Computed values

[r²SCAN] tetragonal TiV3Cr8 in P-4m2, No. 115: computed band gap = 0.00 eV